Computed values

Sc3Sn2N4 [#166] by r2SCAN meta-GGA -> theoretical band-gap energy 0.00 eV
Ni2SiO4 [Fd-3m], -1.5% uniaxial strain along [111] by PBEsol+U+SOC -> theoretical band-gap energy 3.28 eV